Computed values

HSE run on alpha-Al2O3 in R-3c, Nb on Al's site, charge 0, spin 1, about C3 symmetry, nucleus: Al with 6 O at 1.82 to 1.99 Å, 3.24 Å from the atom with the most spin, mean of 3 alike (remark: the isotropic part lacks core polarization) finished: smallest-magnitude principal component of A(²⁷Al) = 7.01 MHz, intermediate-magnitude principal component of A(²⁷Al) = 7.45 MHz, largest-magnitude principal component of A(²⁷Al) = 9.24 MHz
HSE run on 4H-silicon carbide, aluminum-on-silicon substitution paired with a beryllium-on-silicon substitution, 4H polytype, charge -1, spin 1, on the hexagonal site of Si and the hexagonal site of Si, about C1 symmetry, nucleus: Al with 4 C at 1.96 to 2.01 Å, part of the defect, 3.63 Å from the atom with the most spin (remark: the ground state is unsure; rough, as it's sensitive to the k-mesh; the isotropic part lacks core polarization) finished: smallest-magnitude principal component of A(²⁷Al) = -1.71 MHz, intermediate-magnitude principal component of A(²⁷Al) = -16.1 MHz, largest-magnitude principal component of A(²⁷Al) = -16.6 MHz